Calculated properties

Calculations on FeCoB2 (Amm2) with optB86b-vdW yield an electronic DOS in a window of about ±0.2 eV centered on the Fermi energy of 0.681 states/eV per atom, an average electron speed at the Fermi level of 1.968 10⁵ m/s, a spin polarization P close to the Fermi level of -27.58 % and a largest local spin magnetic moment μ_spin of 0.810 μB.